When IrGaO4 (I41md) is calculated with DFT-PBEsol, the bulk modulus is 240 GPa.
When the Sn_{Zn}⁰ defect in rhombohedral Rh2ZnSn4 (No. 166) (28-atom supercell, elemental reference states) is calculated with DFT-PBEsol, the formation energy is 0.10 eV.